First-principles data

LAK on r2SCAN geometries run on a-InGaZnO₄ (low density, 5.24 g/cc), O atom (bonded to 1 In, 2 Ga and 1 Zn; to 2 Ga and 1 Zn without the defect; 2.51 Å from the defect) at interstitial H (charge -1; as H on metal; nearest metals Ga at 1.6 Å, Zn at 2.4 Å, Zn at 2.4 Å, Zn at 2.8 Å and In at 3.0 Å) (remark: such values missed their lab check; a learned potential made the glass; usually not the lowest form at this charge; the sign means little, as η is near 1) finished: electric quadrupole coupling constant C_Q of the O-17 nucleus = -2.60 MHz